{"compound": "vanadium hydride VH", "space_group": "I-4m2", "method": "r2SCAN", "calculated density [g/cm^3]": 5.23, "atomization energy per atom [eV atom⁻¹]": 3.77, "total DOS at the Fermi energy [per eV per atom]": 0.131, "experiment": "VH (phase not stated): density 5.4 g/cm³"}